Simulation summary

formula, symmetry, system, theory, calculated E_gap [eV]
Eu2 F1 H1 Li2 Te2, #11, 2:2 superlattice, DFT-r2SCAN, 0.48
Br1 Ge1 I1, #156, 1:1 superlattice, r2SCAN50, 4.97